Ge2SiN4(010) slab [P21/m, No. 11], 6.0 Å film by PBEsol => mean distance to the nearest neighbour 1.726 Å, distance between the film's outermost nuclei 5.090 Å, shortest distance between two atoms 1.627 Å
Mn2STe [R3m], (11-20) surface, 4.2 Å film by PBE => mean distance to the nearest neighbour 2.437 Å, distance between the film's outermost nuclei 2.952 Å, shortest distance between two atoms 2.352 Å
WCo(11-20) slab [P-6m2, No. 187], 4.0 Å film by PBEsol => mean distance to the nearest neighbour 2.442 Å, distance between the film's outermost nuclei 2.467 Å, shortest distance between two atoms 2.341 Å
Ni3Al4(001) slab [C2/m, No. 12], 9.1 Å film by PBE => mean distance to the nearest neighbour 2.399 Å, distance between the film's outermost nuclei 7.494 Å, shortest distance between two atoms 2.360 Å
Pb2SnS3(010) slab [P21/m, No. 11], 6.3 Å film by PBE => mean distance to the nearest neighbour 2.625 Å, distance between the film's outermost nuclei 4.032 Å, shortest distance between two atoms 2.427 Å
BiSbSe3 [R3m, No. 160], 2D sheet, 2 layers by PBE+D3(BJ) => mean distance to the nearest neighbour 2.862 Å, height between the outermost atoms 16.43 Å, mean spacing of the layers 9.477 Å
NbSi2, film with its surfaces parallel to the (0001) planes, about 13 Å thick, with Mo for the outermost Nb by PBE => mean distance to the nearest neighbour 2.554 Å, height between the outermost atoms 11.11 Å, distance from a replaced site to the nearest atom of the rest of the film 2.454 Å
tetragonal PtS(101) slab, 15.3 Å film by PBE => mean distance to the nearest neighbour 2.303 Å, distance between the film's outermost nuclei 13.58 Å, shortest distance between two atoms 2.245 Å
cubic BP(110) slab, 9.6 Å film by PBE => mean distance to the nearest neighbour 1.933 Å, distance between the film's outermost nuclei 8.306 Å, shortest distance between two atoms 1.894 Å
ordered Mg0.75Hg0.25S0.25Te0.75(11-20) slab [P3m1, No. 156], 4.5 Å film by PBEsol => mean distance to the nearest neighbour 2.596 Å, distance between the film's outermost nuclei 3.030 Å, shortest distance between two atoms 2.374 Å
wurtzite GaAs(11-20) slab, 8.0 Å film by PBEsol => mean distance to the nearest neighbour 2.421 Å, distance between the film's outermost nuclei 6.420 Å, shortest distance between two atoms 2.403 Å
Ti2CuAl3 [Cm], (010) surface, 7.7 Å film by PBE => mean distance to the nearest neighbour 2.625 Å, distance between the film's outermost nuclei 6.002 Å, shortest distance between two atoms 2.557 Å
GeS2 [P3221], (10-10) surface, 11.5 Å film by LDA => mean distance to the nearest neighbour 2.212 Å, distance between the film's outermost nuclei 9.845 Å, shortest distance between two atoms 2.197 Å
Cd2SeTe [P3m1], (11-20) surface, 8.9 Å film by PBEsol => mean distance to the nearest neighbour 2.636 Å, distance between the film's outermost nuclei 7.446 Å, shortest distance between two atoms 2.565 Å
TaW(100) slab [P2/m, No. 10], 6.6 Å film by PBE => mean distance to the nearest neighbour 2.666 Å, distance between the film's outermost nuclei 5.256 Å, shortest distance between two atoms 2.561 Å
SrI2(001) slab [Pnma, No. 62], 12.8 Å film by PBE => mean distance to the nearest neighbour 3.234 Å, distance between the film's outermost nuclei 14.63 Å, shortest distance between two atoms 3.125 Å
ordered In0.4Al0.6Sb(11-20) slab [R3m, No. 160], 6.7 Å film by PBEsol => mean distance to the nearest neighbour 2.692 Å, distance between the film's outermost nuclei 5.201 Å, shortest distance between two atoms 2.645 Å
Ni2InSb(100) slab [Pmn21, No. 31], 3.8 Å film by PBEsol => mean distance to the nearest neighbour 2.490 Å, distance between the film's outermost nuclei 3.299 Å, shortest distance between two atoms 2.475 Å
layered hexagonal AlN(0001) slab [P63/mmc, No. 194], 6.3 Å film by PBE => mean distance to the nearest neighbour 1.914 Å, distance between the film's outermost nuclei 4.260 Å, shortest distance between two atoms 1.912 Å
ZnBi(010) slab [Pbca, No. 61], 12.2 Å film by PBE => mean distance to the nearest neighbour 2.696 Å, distance between the film's outermost nuclei 10.21 Å, shortest distance between two atoms 2.615 Å
Ti3Se4(0001) slab [P63/m, No. 176], 7.1 Å film by PBE => mean distance to the nearest neighbour 2.477 Å, distance between the film's outermost nuclei 6.247 Å, shortest distance between two atoms 2.440 Å
FePd [R-3m], (11-20) surface, 9.5 Å film by PBE => mean distance to the nearest neighbour 2.577 Å, distance between the film's outermost nuclei 8.154 Å, shortest distance between two atoms 2.444 Å
Ag3Sb(100) slab [Pmmn, No. 59], 7.4 Å film by PBE => mean distance to the nearest neighbour 2.935 Å, distance between the film's outermost nuclei 5.292 Å, shortest distance between two atoms 2.857 Å
PbZnO2 [P21/m], (010) surface, 12.9 Å film by r²SCAN => mean distance to the nearest neighbour 1.980 Å, distance between the film's outermost nuclei 10.20 Å, shortest distance between two atoms 1.797 Å
Pb3Sn2S4Se(11-20) slab [R3m, No. 160], 6.4 Å film by PBE => mean distance to the nearest neighbour 2.636 Å, distance between the film's outermost nuclei 4.190 Å, shortest distance between two atoms 2.421 Å
CdCl2-type NiI2 [R-3m, No. 166], 2D sheet, 3 layers by PBE+D3(BJ) (remark: not the ground state) => mean distance to the nearest neighbour 2.713 Å, height between the outermost atoms 15.97 Å, mean spacing of the layers 6.472 Å
HfMoN2(11-20) slab [P-6m2, No. 187], 5.9 Å film by PBE => mean distance to the nearest neighbour 2.093 Å, distance between the film's outermost nuclei 4.583 Å, shortest distance between two atoms 2.014 Å
MnP-type WP(100) slab [Pnma, No. 62], 8.5 Å film by LDA => mean distance to the nearest neighbour 2.421 Å, distance between the film's outermost nuclei 7.366 Å, shortest distance between two atoms 2.392 Å
BiScSe2Te [R3m, No. 160], 2D sheet, 2 layers by PBE+D3(BJ) => mean distance to the nearest neighbour 2.834 Å, height between the outermost atoms 16.56 Å, mean spacing of the layers 9.709 Å
Cu2SnS3(010) slab [Cc, No. 9], 5.6 Å film by LDA => mean distance to the nearest neighbour 2.243 Å, distance between the film's outermost nuclei 4.088 Å, shortest distance between two atoms 2.189 Å
PbSiGe2(11-20) slab [R3m, No. 160], 12.7 Å film by PBE => mean distance to the nearest neighbour 2.515 Å, distance between the film's outermost nuclei 12.03 Å, shortest distance between two atoms 2.423 Å
CsCl-type RbBr(110) slab, 14.4 Å film by PBEsol => mean distance to the nearest neighbour 3.495 Å, distance between the film's outermost nuclei 11.50 Å, shortest distance between two atoms 3.466 Å